Computed values

FeO [C2/c], ion: H, by: interstitial, directions: 3 / r²SCAN+U (on a learned potential's structures, which DFT didn't relax again where its forces were small, with any size correction from that potential's own relaxations) / 3D migration barrier of interstitial H: 0.53 eV
Ta2NbO4(PO4)2F [P21/c, No. 14], interstitial hydrogen atom (H_i) / the study of a defect in HSE06 (with r²SCAN+rVV10's lattice and size correction) / E_f(H_i⁺, EF = E_VBM) from HSE06 referenced to H2(g): -2.83 eV
HfIrAs [Pnma, No. 62] / r2SCAN / formation enthalpy: -0.87 eV atom⁻¹
Bi2Te [P-3m1, No. 164] / r²SCAN+rVV10 / incompressibility: 35 GPa
ScClF2 [Pmmn] / HSE06+D3 / calculated energy band gap: 5.88 eV
WB2 [R-3m, No. 166] / RPA on RPBE's orbitals, for r²SCAN's lowest face / surface energy in the random phase approximation: 3.21 J m-2
Sn2TaF9 [P213, No. 198] / r²SCAN+rVV10 / calculated energy band gap: 3.83 eV
Cr2SbO6 [P42/mnm, No. 136] / r2SCAN / maximum local magnetic moment: 2.11 μ_B / saturation magnetic polarisation Js: 0.63 T / Fermi-level spin polarization magnitude: 100 % / energy change from FM to the most stable non-FM ordering: 21 meV per magnetic atom
LiBaCuSiTe4 [I-4, No. 82] / HSEsol / formation enthalpy: -0.83 eV atom⁻¹
Na2O [Fm-3m] / r2SCAN / rigidity modulus: 35 GPa / modulus of elasticity in tension: 86 GPa
Cu7Ge [Fm-3m, No. 225], (111) slab / the study of adsorption in HSE06+D4 (starting from r²SCAN's structures) / H adsorption energy (HSE06+D4): -0.66 eV / S adsorption energy (HSE06+D4): -1.52 eV / hydrogen adsorption energy minus sulfur adsorption energy using HSE06 with the D4 dispersion correction: 0.86 eV
PtGeS [Pca21, No. 29] / HSE06 / calculated energy band gap: 1.38 eV
Nb7V8AsO32 [P1, No. 1] / r²SCAN+U / atomic volume: 10.6 Å3/atom
Ni26Bi15S16 [P1, No. 1], (001) slab / r2SCAN / ΔE_ads of undissociated H2 at the r²SCAN level: -0.58 eV
LiTlHgZnS4 [I-4, No. 82] / r2SCAN / Eb (hydrogenic donor): 13.8 meV / orbit radius of a donor electron in the hydrogenic model: 38.8 Å / static permittivity εs in the screened Coulomb potential of a point charge: 13.5
ZnSi7AsP [R3m, No. 160] / r²SCAN+rVV10 / rigidity modulus: 46 GPa / modulus of elasticity in tension: 116 GPa